{"compound": "Y6C3TeS2", "space_group": "C2/m", "method": "HSE06", "computed minimum direct energy gap [eV]": 0.42, "bandgap calculated with spin–orbit coupling (SOC) [eV]": 0.10, "computed minimum direct band gap with spin-orbit coupling [eV]": 0.38}
{"compound": "CaBi3O6", "space_group": "R-3", "method": "r2SCAN", "NN Bi–O separation [Å]": 2.19, "NN Ca–O separation [Å]": 2.34}
{"compound": "Zr3NiIr2In2Al", "space_group": "Amm2", "method": "r2SCAN", "remark": "metallic, and in good metals electrons carry most of the heat", "Pugh's ductility index (B/G)": 2.46, "longitudinal sound velocity [km s⁻¹]": 4.83, "transverse sound velocity [km s⁻¹]": 2.48, "average speed of sound [km s⁻¹]": 2.78, "θ_Debye [K]": 316, "minimum lattice contribution to the thermal conductivity [W/m-K]": 0.79}
{"compound": "half-Heusler LiAlSn", "method": "r2SCAN", "ΔE(VB1–VB2) [eV]": 0.00}
{"compound": "Sc3Rh3GeAs2", "space_group": "P-62m", "method": "r2SCAN", "ε2 at 0.5 eV excluding the intraband (Drude) term": 30, "ε2 at 0.75 eV excluding the intraband (Drude) term": 9.0, "ε2 at 1 eV excluding the intraband (Drude) term": 5.8, "ε2 at 1.25 eV excluding the intraband (Drude) term": 9.0, "ε2 at 1.5 eV excluding the intraband (Drude) term": 17, "ε2 at 2 eV excluding the intraband (Drude) term": 14}
{"compound": "ZnGa3ON3", "space_group": "P1", "method": "HSE06", "computed E_gap [eV]": 2.6}
{"compound": "zinc germanium arsenide", "space_group": "R3m", "method": "r2SCAN", "C11 [GPa]": 115, "C12 [GPa]": 57.3, "C13 [GPa]": 29.6, "C33 [GPa]": 126, "C44 [GPa]": 32.6, "C14 [GPa]": -8.0}
{"compound": "Hf2Fe2Al", "space_group": "Immm", "method": "r2SCAN", "computed E_gap [eV]": 0.0}
{"compound": "LaScMgGa", "space_group": "F-43m", "method": "r2SCAN", "Bader partial charge averaged over La sites [e]": 0.85, "Bader partial charge averaged over Sc sites [e]": 1.21, "Bader partial charge averaged over Mg sites [e]": -0.02, "Bader partial charge averaged over Ga sites [e]": -2.04}
{"compound": "ordered Hg0.5Cd0.5Te0.5S0.5", "space_group": "R3m", "method": "r²SCAN+rVV10", "Pugh's ductility index (B/G)": 3.76, "longitudinal sound velocity [km s⁻¹]": 3.20, "transverse sound velocity [km s⁻¹]": 1.42, "average speed of sound [km s⁻¹]": 1.60, "θ_Debye [K]": 154, "minimum lattice contribution to the thermal conductivity [W/m-K]": 0.35}
{"compound": "NaAgPuCl5", "space_group": "C2/c", "method": "r²SCAN+U", "net magnetization [T]": 0.25}
{"compound": "Mg2Ti7O15", "space_group": "P21/m", "method": "r²SCAN+U", "volume dependence of the magnetic moment, ∂ln m/∂ln V": 0.34, "hydrostatic bulk modulus [GPa]": 180}
{"compound": "ZrTa2B4", "space_group": "Immm", "method": "r2SCAN", "colour parameter L*": 77, "CIELAB a*": 0.00, "b* coordinate in CIELAB colour space": 5, "chroma C*": 5}
{"compound": "C14H6Dy2K2O18", "space_group": "P-1", "method": "r²SCAN+rVV10", "C45 [GPa]": -1.3, "C46 [GPa]": 6.5, "C56 [GPa]": 3.1}
{"compound": "Co2Pd", "space_group": "P-3m1", "method": "r²SCAN + spin-orbit coupling", "spin part of the magnetisation [T]": 1.28}
{"compound": "Sr4CaFe2O6S2", "space_group": "P-4m2", "method": "r2SCAN", "main component Vzz of the EFG tensor at Ca [×10²¹ V/m²]": -3.14, "EFG asymmetry parameter η at the Ca site": 0.00, "magnitude of the Ca quadrupole coupling constant [MHz]": 3.10, "frequency of the uppermost Ca NQR line [MHz]": 0.665, "main component Vzz of the EFG tensor at Fe [×10²¹ V/m²]": 3.27, "EFG asymmetry parameter η at the Fe site": 0.02}
{"compound": "Rb2BaU2S7", "space_group": "I4/mmm", "method": "r²SCAN+rVV10", "electron density-of-states effective mass [m_0]": 12, "Nc at 300 K [cm^-3]": 1.1e+21, "ΔE to next CB (same spin) [eV]": 0.00, "hole DOS effective mass [m_0]": 27, "effective density of states at the valence band edge at 300 K [cm^-3]": 3.5e+21, "E(VB) − E(VB−1) in the spin channel of the valence-band maximum [eV]": 0.00}
{"compound": "LaNi4Au", "space_group": "P-6m2", "method": "r2SCAN", "V/N [Å³ per atom]": 16}
{"compound": "Bi2MgF12", "space_group": "P-1", "method": "r²SCAN+rVV10", "main component Vzz of the EFG tensor at Bi [×10²¹ V/m²]": 13.1, "EFG asymmetry parameter η at the Bi site": 0.36, "magnitude of the Bi quadrupole coupling constant [MHz]": 134, "frequency of the uppermost Bi NQR line [MHz]": 22.1, "main component Vzz of the EFG tensor at Mg [×10²¹ V/m²]": -0.34, "EFG asymmetry parameter η at the Mg site": 0.54}
{"compound": "RaNiCm2O5", "space_group": "Immm", "method": "r²SCAN+U", "E(VB) − E(VB−1) in the spin channel of the valence-band maximum [eV]": 0.02}
{"compound": "TaPd6Cu", "space_group": "P4/mmm", "method": "r2SCAN", "real part of the dielectric constant at a wavelength of 633 nm": 5.9, "imaginary part of the dielectric function at 633 nm": 35}
{"compound": "Pb2CdO2Br2", "space_group": "C2/m", "method": "r2SCAN", "r²SCAN energy gap without spin-orbit interaction [eV]": 2.59}
{"compound": "Cu4Au3Ga2", "space_group": "C2/m", "method": "r2SCAN", "real part of the dielectric constant at a wavelength of 633 nm": -13, "imaginary part of the dielectric function at 633 nm": 13}
{"compound": "CaAu2F8", "space_group": "I422", "method": "r²SCAN shifted to the HSE06 gap", "refractive index in the long-wavelength limit": 1.64, "ion-clamped dielectric constant": 2.69, "n(589 nm)": 1.66, "double refraction at long wavelengths": 0.104, "birefringence at 589 nm": 0.113, "Abbe number (νd)": 41}